Q: What does DD-PBE0 on HSE06 geometries give for a N_O-V_O pair in tetragonal rutile tin dioxide (charge +2, spin 1/2, about C2v symmetry, nucleus: Sn with 5 O at 2.03 to 2.06 Å and 1 N at 2.25 Å, 2.25 Å from the atom with the most spin) (remark: the isotropic part lacks core polarization)?
A: The ¹¹⁹Sn isotropic hyperfine parameter is 148 MHz and the axial hyperfine parameter b(¹¹⁹Sn) in A∥ = a + 2b is 6.15 MHz.